DFT results

AgMg2 (I4/mmm); r²SCAN; atomic volume 19 Å^3/atom
Ga3Mg4Sc2 (Amm2); r²SCAN; atomic volume 20 Å^3/atom
C15b Cu5Zr; r²SCAN; atomic volume 13 Å^3/atom
LaCu2O4 (I41/a); GGA-PBEsol (remark: the magnetic order is undecided); site magnetic moment (max.) 0.32 μB; volume magnetization μ_0M 0.00 T; absolute DOS spin polarization at E_F 0.0 %; magnetic energy difference ΔE = E_other − E_FM (lowest-energy other order) -2 meV per magnetic atom
Co2Cs5O7 (P2_1); r²SCAN+U (remark: the magnetic order is undecided); net magnetization 0.0 μB/atom
CoB2O4 (C2/c), double counting: following, kelvin: 600; PBEsol+DMFT at 600 K; smaller of the magnetic-ion shares of the valence and conduction band edge states in DMFT, taken as 0 when no gap exists or a wide band sets it 84 %; DMFT lasting moment m averaged over the Co sites 2.9 μB
FSbSrZn (P4/nmm); r²SCAN; theoretical smallest direct gap 0.17 eV
As2GeTe4 (R-3m); Slack's formula on r²SCAN+rVV10's elastic constants; Slack-model lattice thermal conductivity κ_L at 300 K 5.6 W/mK
CsNaSe (P2_13); GGA-PBE; density 3.30 g/cc; decomposition energy (negative if stable) 54 meV atom⁻¹; atomization energy per atom 2.53 eV/atom
Li2ZnB2O5 (P1); r²SCAN; atomic volume 10 Å^3/atom
Cs4PdHgSb2 (C2/m); HSE; theoretical band gap 1.5 eV
Be2CsF6Na (P2_1); r²SCAN; density 3.05 g/cc; decomposition energy (negative if stable) 39 meV atom⁻¹; atomization energy per atom 4.79 eV/atom
CuLiS (P4/nmm); DD-r²SCANH with spin-orbit coupling; DD-r2SCANH minimum direct gap minus fundamental gap 0.00 eV
zirconium monobromide (C2/m); GGA-PBE; net magnetization 0.1 μB/atom
NaTaTeO6 (P21); r²SCAN; ΔH_f -2.1 eV/atom
AuCNb2 (P6_3/mmc); isotropic Eliashberg theory in r²SCAN; T_c obtained from the isotropic Eliashberg equations with the r²SCAN functional 1.2 K
SeI3Cl (I-43m); r²SCAN+D4; density 4.54 g/cc; decomposition energy (negative if stable) 83 meV atom⁻¹
O11Si2V4 (P1); PBE+U; density 3.99 g/cc
orthorhombic perovskite NaO3Os; r²SCAN; μ_0M (r2SCAN) 0.00 T
BaLiNdTe3 (Cmcm); GGA-PBE (remark: 4f levels left out); theoretical smallest direct gap 1.09 eV
P2Ru2SSe (P2_1); r²SCAN; ΔH_f -0.7 eV/atom
F12Mn3Rb2 (R-3m); r²SCAN+U; density 3.66 g/cc; decomposition energy (negative if stable) 33 meV atom⁻¹
BaBeGeO4 (Cm); r²SCAN; net magnetization 0.0 μB/atom
LaLiSi (I4_1md); r²SCAN; net magnetization 0.0 μB/atom
FeO6Sb2 (P4_2/mnm); r²SCAN+U; G-modulus 98 GPa; Young's modulus (Y) 253 GPa
GaK2NaP2 (Ibam); r²SCAN; clamped-ion permittivity ε_∞ computed with the r2SCAN functional 5.80
K2NaSb (P4_2/mmc); r²SCAN+rVV10; ΔH_f -0.5 eV/atom
Fe2O3 (C2/c); r²SCAN+U; ΔH_f -1.6 eV/atom [experimental value: Fe2O3 (haematite, R-3c): formation enthalpy = -824.2 kJ/mol, or -1.708 eV/atom (298.15 K)]
B3BeCo3Ni (Pm); GGA-PBEsol; ΔH_f -0.4 eV/atom
KSiN2H (Cmce); r²SCAN+rVV10; net magnetization 0.0 μB/atom
wolframite-type MnO4Re; r²SCAN (remark: the magnetic order is undecided); site magnetic moment (max.) 3.99 μB; volume magnetization μ_0M 0.70 T; magnetic energy difference ΔE = E_other − E_FM (lowest-energy other order) -5 meV per magnetic atom
B4IrW4 (C2/m); r²SCAN; bulk elastic modulus 353 GPa